C15 Co2Ta in Fd-3m, #227, palladium at the cobalt position, 1 in every 16 substituted | DFT-PBE | ΔE_sub: 0.6 eV
ordered Ga0.5Al0.5P0.375As0.625 in Pm, #6, silicon at the phosphorus position (next to 2 Al and 2 Ga), 1 in every 6 substituted | DFT-r2SCAN (remark: doubtful: it includes the strain energy of another functional's geometry) | ΔE_sub: 2.2 eV
Al4P3Sb in P1, S substituting for P (site 2 of 3), 1 in 12 | SevenNet-0 (machine-learned potential) | ΔE_sub: -0.5 eV
magnesium aluminate in R3m, #160, silicon at the aluminum position (4-fold site), 1 in every 8 substituted | DFT-r2SCAN (remark: doubtful: it includes the strain energy of another functional's geometry) | ΔE_sub: 4.3 eV
cubic Laves phase Cu2Mg, nickel at the copper position, 1 in every 16 substituted | DFT-PBE | ΔE_sub: -0.1 eV
bcc iron, substitutional molybdenum impurity, 1 in every 32 substituted | DFT-r2SCAN (remark: doubtful: it includes the strain energy of another functional's geometry) | ΔE_sub: 0.4 eV
SnSSe in P3m1, #156, arsenic at the selenium position (site 1 of 2), 1 in every 8 substituted | SCAN (remark: doubtful: it includes the strain energy of another functional's geometry) | ΔE_sub: 1.6 eV
TaMoS3Se in P3m1, #156, iodine at the selenium position, 1 in every 4 substituted | optB88-vdW (remark: doubtful: it includes the strain energy of another functional's geometry) | ΔE_sub: 0.7 eV
baddeleyite-type TiO2 in P21/c, Hf substituting for Ti, 1 in 8 | DFT-PBE (remark: doubtful: it includes the strain energy of another functional's geometry) | ΔE_sub: -1.2 eV
TaHfCN in P1, #1, molybdenum at the hafnium position (site 2 of 3), 1 in every 6 substituted | DFT-PBE (remark: doubtful: it includes the strain energy of another functional's geometry) | ΔE_sub: 2.2 eV
ordered Hf0.5Zr0.25Ti0.25N in P2/m, #10, niobium at the titanium position, 1 in every 4 substituted | DFT-PBE | ΔE_sub: 1.1 eV
SnSi2C3 in P3m1, #156, aluminum at the tin position, 1 in every 4 substituted | RPBE (remark: doubtful: it includes the strain energy of another functional's geometry) | ΔE_sub: -1.9 eV
trichromium silicide in Pm-3n, #223, gallium at the silicon position, 1 in every 8 substituted | PET-OMat-S (machine-learned potential) | ΔE_sub: 1.3 eV
wurtzite silicon carbide, germanium at the carbon position, 1 in every 18 substituted | DFT-PBE (remark: doubtful: it includes the strain energy of another functional's geometry) | ΔE_sub: 4.5 eV
Al2In2N3P in Cm, #8, carbon at the nitrogen position (next to 2 Al), 1 in every 12 substituted | DFT-PBEsol (remark: doubtful) | ΔE_sub: 2.7 eV
Al2AsSb in P2, Ga substituting for Al (site 2 of 2), 1 in 12 | PET-OMat-S (machine-learned potential) | ΔE_sub: 0.2 eV
delta′-dititanium nitride in I41/amd, #141, oxygen at the nitrogen position, 1 in every 10 substituted | MACE-MPA-0 (machine-learned potential) | ΔE_sub: -1.3 eV
sillimanite (Al2SiO5), nitrogen at the oxygen position (next to 1 Si), 1 in every 20 substituted | SevenNet-0+D3(BJ) (machine-learned potential) | ΔE_sub: 5.3 eV
ZrHfAl4C5 in Cm, #8, silicon at the carbon position (site 5 of 5), 1 in every 15 substituted | PET-OMAD-S (machine-learned potential) | ΔE_sub: 1.5 eV
ordered Ga0.5Al0.5As0.5Sb0.5 in R3m, #160, selenium at the arsenic position, biaxially strained by +2% in the ordered crystal's own (0001) plane, 1 out of 7 | DFT-PBEsol (remark: doubtful: it includes the strain energy of another functional's geometry) | ΔE_sub: 0.2 eV
chalcopyrite ZnGeAs2 in I-42d, S substituting for As, 1 in 16 | MACE-MPA-0 (machine-learned potential) | ΔE_sub: -0.3 eV
CuNi in P-6m2, #187, platinum at the nickel position, 1 in every 18 substituted | DFT-PBE | ΔE_sub: -0.5 eV
WZrC in P3m1, #156, hafnium at the zirconium position, 1 in every 9 substituted | LAK (remark: doubtful: it includes the strain energy of another functional's geometry) | ΔE_sub: -0.3 eV
molybdenum mononitride in P63/mmc, #194, carbon at the nitrogen position, 1 in every 16 substituted | DFT-PBEsol | ΔE_sub: 0.6 eV
Al5InN6 in Cm, #8, magnesium at the aluminum position (site 5 of 5), 1 in every 15 substituted | PET-OMat-S (machine-learned potential) | ΔE_sub: 2.2 eV
Hf4TaS6Te4 in P-3m1, I substituting for Te (site 2 of 2), 1 in 16 | r2SCAN+D3(BJ) | ΔE_sub: -0.2 eV
K4HgP2 in R-3m, Ba substituting for K (10-fold site), 1 in 16 | PBE+D3 (remark: doubtful) | ΔE_sub: -0.4 eV
GeSi4C in P3m1, #156, aluminum at the germanium position, 1 in every 4 substituted | RPBE (remark: doubtful: it includes the strain energy of another functional's geometry) | ΔE_sub: 0.0 eV
WNbSe3Te in Pm, #6, arsenic at the tellurium position (next to 3 W), 1 in every 4 substituted | PET-OMAD-S (machine-learned potential) (remark: doubtful: it includes the strain energy of another functional's geometry) | ΔE_sub: 0.4 eV
ordered PbSe0.5Te0.5 in P-1, #2, antimony at the selenium position, 1 in every 8 substituted | DFT-PBEsol (remark: doubtful) | ΔE_sub: 1.6 eV
zinc-blende Si0.5Ge0.5 in F-43m, #216, phosphorus at the silicon position, 1 in every 16 substituted | DFT (LDA) | ΔE_sub: 0.4 eV
ordered W0.5Mo0.5Te2 in P-6m2, #187, antimony at the tellurium position (next to 3 W), 1 in every 16 substituted | rVV10 | ΔE_sub: 1.1 eV